First-principles data

When Al diffusion along the (101̄1)[12̄10] symmetric tilt grain boundary in hcp Ru is calculated with r²SCAN (remark: this method missed its lab check), the diffusion activation energy along [12̄10], including any defect formation is 3.86 eV, the diffusion activation energy along [101̄2̄], including any defect formation is 4.49 eV, the activation energy difference relative to bulk diffusion, along the easiest direction is -0.89 eV and the lowest grain-boundary diffusion activation energy relative to bulk, including the segregation energy is -1.40 eV.